{"formula": "C32H28N4NiO8", "sg": "#2", "xc": "r2SCAN+rVV10", "minimum Ni–O interatomic distance [angstrom]": 2.05}
{"formula": "La2MgPt3Sn4", "sg": "#115", "xc": "r2SCAN", "DOS(EF) (with SOC) [per eV per atom]": 0.37}
{"formula": "Sc2TiInC", "sg": "#123", "xc": "r2SCAN", "real part ε1 of the complex permittivity for 633 nm light": 14, "optical dielectric constant (imaginary part, 633 nm)": 20}
{"formula": "α-Eu2Mo3O12", "xc": "r2SCAN", "europium site moment [μB]": 5.96}
{"formula": "LiSnN", "sg": "C2/m", "xc": "r2SCAN+rVV10", "CIELAB lightness L*": 63, "a*": 3, "b* (CIELAB color)": -2, "CIELAB chroma": 3}
{"formula": "Sc2MgPd2", "sg": "#127", "xc": "r2SCAN", "real part ε1 of the complex permittivity for 633 nm light": -6.3, "optical dielectric constant (imaginary part, 633 nm)": 12}
{"formula": "Ag6Zn6In", "sg": "#191", "xc": "r2SCAN", "formation energy per atom [eV atom⁻¹]": -0.02}
{"formula": "CsRb3Zn2H8", "sg": "#164", "xc": "r2SCAN", "mean Bader atomic volume of cesium [Å³]": 40.9, "mean Bader atomic volume of rubidium [Å³]": 29.9, "mean Bader atomic volume of zinc [Å³]": 18.1, "mean Bader atomic volume of hydrogen [Å³]": 14.2}
{"formula": "C4H6N14Ni", "sg": "P-1", "xc": "r2SCAN+rVV10 shifted to the HSE06 gap", "n∞": 1.83, "high-frequency relative permittivity": 3.34, "refractive index n (λ = 589 nm)": 1.87, "zero-frequency electronic birefringence Δn(0)": 0.287, "optical anisotropy Δn (589 nm)": 0.323, "Abbe value": 28}
{"formula": "Y4InSi3", "sg": "Pmm2", "xc": "r2SCAN", "average interband ε₂ between 800 and 2500 nm": 19}
{"formula": "K3La3US8", "sg": "#166", "xc": "r2SCAN+rVV10", "energy above the ground-state hull [meV/atom]": 40, "energy of cohesion [eV atom⁻¹]": 5.18, "ρ [g/cm3]": 3.78, "formation enthalpy with spin-orbit coupling [eV atom⁻¹]": -2.107}
{"formula": "Y2HfRh5B2", "sg": "P4/mbm", "xc": "r2SCAN", "⟨q_Bader⟩(Y) [e]": 1.71, "⟨q_Bader⟩(Hf) [e]": 1.61, "⟨q_Bader⟩(Rh) [e]": -0.92, "⟨q_Bader⟩(B) [e]": -0.21}